At the r2SCAN level, the (010) surface of monoclinic AuSnSbTe₃ (#11) (8.6 Å thick film) shows a CBM depth below vacuum of 4.08 eV. At the N12 level, orthorhombic K₂V₂HF₃Cl₄ (#69) (remark: doubtful: it includes the strain energy of another functional's geometry) shows a ΔE_mix vs. P4/mmm KVF₂Cl₂ and P4/mmm KVH₂Cl₂ of -1.298 meV/atom. At the r2SCAN level, trigonal CsRbPtC₂ (#156) shows an effective mass of electrons of 0.35 m_0. According to r2SCAN, Zr-site Ti (Ti_Zr) in orthorhombic ZrPdGe (#62) (12.5% Ti-doped) has an a-axis lattice constant of 6.680 Å, a cell parameter along the b axis of 3.945 Å, a c-axis lattice parameter of 7.713 Å, a mean distance between the dopant and its 15 nearest neighbours of 3.076 Å and a relative variation of the volume per atom of -1.139 %. At the PET-OMAD-S (machine-learned potential) level, the (100) surface of Ruddlesden-Popper Ba₂ZrO₄ (#139) (4.2 Å thick film) shows a specific surface energy of 0.75 J/m^2. At the HSE06 level, the (010) surface of orthorhombic Ti₂Ta₂Zn (#69) (4.3 Å thick film) shows a computed band gap of 0.00 eV. According to PBEsol, a neutral Co-site vacancy (V_Co) in cubic HfCo₂Al (#225) (cell size N_atoms = 32) has a DOS within ~0.4 eV of E_F of 0.537 states/eV per atom, a spin polarization around the Fermi energy of 22.31 %, a net magnetic moment of the simulation cell (spin only) of 4.819 μB and a largest single-site spin moment (m_max) of 0.587 μB. At the HSE06 level, the (100) surface of tetragonal Ti₂Ga₃ (#83) (21.7 Å thick film) shows a work function φ of 4.09 eV. According to HSE06, the (100) surface of tetragonal LaAgO (#129) (8.0 Å thick film) (remark: doubtful: it includes the strain energy of another functional's geometry) has a specific surface energy of 0.70 J/m^2. At the HISS level, a film with its surfaces parallel to the (100) planes of CaRuSn (film thickness ~9 Å, plane indexed on the ordered lattice, Y replacing the outermost Ca atoms) shows a computed band gap of 0.00 eV. According to LDA, orthorhombic K₄Pd₂H₆BrCl (#44) (remark: doubtful: it includes the strain energy of another functional's geometry) has a formation energy per atom of -0.78 eV per atom. At the LDA level, the (100) surface of epsilon-Ag₃Sn (#59) (9.6 Å thick film) (remark: doubtful: it includes the strain energy of another functional's geometry) shows a specific surface energy of 0.92 J/m^2. According to rev-vdW-DF2, a neutral In-site vacancy (V_In) in cubic Sc₃In (#221) (32-atom supercell, Sc-rich conditions) (remark: doubtful: it includes the strain energy of another functional's geometry) has a formation energy of 2.54 eV. According to optB86b-vdW, Si-site Cu (Cu_Si) in gupeiite (triiron silicide) (25% Cu-doped) has a DOS within ~0.4 eV of E_F of 0.992 states/eV per atom, a spin polarization around the Fermi energy of -2.08 %, a net magnetic moment of the simulation cell (spin only) of 21.54 μB and a largest single-site spin moment (m_max) of 2.414 μB. At the PBEsol level, N substituting for O (site 3 of 3) in Lu2Ge2O7 (C2/m) (1 in 21) (remark: doubtful) shows a computed maximum gap around the Fermi energy of 2.322 eV. According to r2SCAN+rVV10+SOC, Ti5MoZn4 (P4/mmm) has a DOS within ~0.4 eV of E_F of 0.768 states/eV per atom.